At the AM05 level, the Mg2Pd4AuBi(11-20) surface [R-3m, #166] (9.1-Å-thick slab) shows a density of electronic states g(E) within roughly 0.2 eV on either side of the Fermi level of 0.400 states/eV per atom.
According to TM, the Pd8Sn(110) surface [I4/mmm, #139] (11.7-Å-thick slab) has a vacuum work function of 4.96 eV.
According to rev-vdW-DF2, Ge3SSe5 [P31m, #157] has an elastic tensor component C44 of 8.82 GPa, a highest Γ-point phonon frequency of the simulation cell of 301.2 cm⁻¹ and a Poisson's ratio ν_H in the Hill approximation of 0.297.
At the r2SCAN-L level, Br incorporated on the Te sublattice in Zr7Te [Fm-3m, #225] (1 of 4 replaced) (remark: doubtful: it includes the strain energy of another functional's geometry) shows an energy of substitution of 1.93 eV.
According to PBEsol+DMFT, Ni incorporated on the Zn sublattice (next to 4 Ge and 8 Pt) in MgPt4Zn2Ge [P4/mmm, #123] (12.5% Ni substitution) has a max. long-lived d moment (PM state) of 0.245 Bohr magnetons and a max. instantaneous d moment of 0.985 Bohr magnetons.
According to DFT (PBEsol), the (11-20) surface of TiCo2Al2 [R3m] (6.9 Å film) has a vacuum work function of 3.87 eV.
At the DFT (PBEsol) level, the CaCuAl(100) surface [I4/mmm, #139] (8.6-Å-thick slab) shows an average nearest-neighbour interatomic distance of 2.639 Å, a separation of the film's two opposite outermost atomic planes of 6.452 Å and a closest atom–atom distance of 2.393 Å.
According to EAM (force field), Zr3Co2Au [P4/mmm, #123] has an average volume per atom of 17.9 Å^3/atom.
According to r2SCAN meta-GGA, the (11-20) surface of Zr4C2SbS [P-6m2] (8.5 Å film) has a calculated energy gap of 0.00 eV.
According to DFT (PBEsol), the SrCaSi(110) surface [F-43m, #216] (7.8-Å-thick slab) has an E_surf of 0.70 J m-2.
According to r2SCAN+rVV10, Ti4InBiN2 [P-6m2, #187] has a density of electronic states g(E) within roughly 0.4 eV on either side of the Fermi level of 0.604 states/eV per atom.
According to DFT (PBEsol), vanadium incorporated on the Te sublattice in double perovskite NaMgLaTeO6 (1 of 4 replaced) has a reflectance at 589 nm of 12.74 %, a refractive index at 589 nm of 2.110, an imaginary refractive index (589 nm) of 0.036, a refractive index at 193 nm of 2.234 and an imaginary refractive index (193 nm) of 0.549.